DFT results

| Formula | Space group | Theory | Result |
|---|---|---|---|
| ZrTeHBr | R3m | rVV10 | C13 11.36 GPa; C33 43.15 GPa; C44 8.71 GPa; ν (Hill average) 0.262 |
| TiIr2Au | P4/mmm | PBEsol | C13 213.8 GPa; C33 405.3 GPa; C44 173.3 GPa; polarization-averaged intraband plasma energy 4.532 eV; free-carrier plasma energy in the ab plane 4.708 eV; bare c-axis plasma frequency ωp,c 4.156 eV |
| Sr2IrH5 | I4mm | PBEsol+D3(BJ) | C13 28.60 GPa; C33 100.7 GPa; C44 29.71 GPa; ν (Hill average) 0.242; polycrystalline longitudinal elastic wave velocity vl 3.932 km/s; aggregate shear-wave velocity VS 2.295 km/s |
| La2BCl | R-3m | HSE06 | C13 27.22 GPa; C33 56.87 GPa; C44 28.39 GPa; ν (Hill average) 0.259; polycrystalline longitudinal elastic wave velocity vl 3.949 km/s; aggregate shear-wave velocity VS 2.252 km/s |
| Li4CdN2 | R-3m | PBEsol | C13 27.77 GPa; C33 220.1 GPa; C44 34.16 GPa; ν (Hill average) 0.232; polycrystalline longitudinal elastic wave velocity vl 5.864 km/s; aggregate shear-wave velocity VS 3.466 km/s |
| NiRh5 | P-6m2 | PBEsol | C13 190.6 GPa; C33 439.6 GPa; C44 81.37 GPa; maximum local spin moment 0.525 μB; polarization-averaged intraband plasma energy 6.494 eV; free-carrier plasma energy in the ab plane 6.794 eV |
| InAlS3 | R32 | PBEsol | C13 56.58 GPa; C33 143.3 GPa; C44 31.61 GPa; ν (Hill average) 0.324; polycrystalline longitudinal elastic wave velocity vl 5.864 km/s; aggregate shear-wave velocity VS 2.993 km/s |
| ScAgSi | P-6m2 | PBEsol | C13 70.36 GPa; C33 135.2 GPa; C44 67.58 GPa; polarization-averaged intraband plasma energy 4.569 eV; free-carrier plasma energy in the ab plane 3.947 eV; bare c-axis plasma frequency ωp,c 5.608 eV |